Calculated properties

InGaNAs in Pm, 1:1 superlattice by LAK => density of states within about 0.4 eV of the Fermi level 0.128 states/eV per atom
TiRuRhCo in Pmmm by rSCAN => density of states within about 0.4 eV of the Fermi level 1.060 states/eV per atom
ordered Ga0.5Al0.5Bi in P3m1 by r2SCAN+D4 => density of states within about 0.4 eV of the Fermi level 0.046 states/eV per atom
CoRh in P4/nmm, 2 + 2 superlattice by GGA-PBE => density of states within about 0.4 eV of the Fermi level 1.466 states/eV per atom, spin polarisation near the Fermi level -16.93 %, largest spin moment on one atom 1.707 μB
InBSb2 in P-4m2 by r2SCAN+D4 => density of states within about 0.4 eV of the Fermi level 0.138 states/eV per atom
MgInNb6 in Pm-3, 1:1 superlattice by GGA-PBE (remark: doubtful: the average over energy may be far from the value at the Fermi level itself, and can even change the other way) => density of states within about 0.4 eV of the Fermi level 1.345 states/eV per atom
Ti4Ag2LiCu in P4mm, 2 + 2 superlattice by r2SCAN+D3(BJ) => density of states within about 0.4 eV of the Fermi level 0.526 states/eV per atom
TiTaSiGe in Pmm2 by r2SCAN meta-GGA => density of states within about 0.4 eV of the Fermi level 0.451 states/eV per atom
SnSiGe in Pmna, 2 + 2 superlattice by DFT-LDA => density of states within about 0.4 eV of the Fermi level 0.128 states/eV per atom
ordered Hf2.5Ti2.5Nb in Pm, 1:1 superlattice by MS2 => density of states within about 0.4 eV of the Fermi level 1.336 states/eV per atom
TaWSi2C4 in I-4, 1:1 superlattice by GGA-PBE => density of states within about 0.4 eV of the Fermi level 0.547 states/eV per atom
Ir4NiCu3 in P2 by GGA-PBE => density of states within about 0.4 eV of the Fermi level 1.120 states/eV per atom
MnNiSeTe in P3m1 by GGA-PBE => density of states within about 0.4 eV of the Fermi level 0.547 states/eV per atom, spin polarisation near the Fermi level 18.82 %, largest spin moment on one atom 3.704 μB
TaNbMo2As4 in P-1, 2 + 2 superlattice by TPSS => density of states within about 0.4 eV of the Fermi level 0.553 states/eV per atom
TiGaAl2Sb4 in P-4m2 by rVV10 (remark: doubtful) => density of states within about 0.4 eV of the Fermi level 0.425 states/eV per atom, spin polarisation near the Fermi level 80.22 %
Pt2NiPdGe4 in Pm, 2:2 superlattice by GGA-PBE (remark: doubtful: differences from other cells or methods may come from unequal k-meshes, smearings or other settings) => density of states within about 0.4 eV of the Fermi level 0.321 states/eV per atom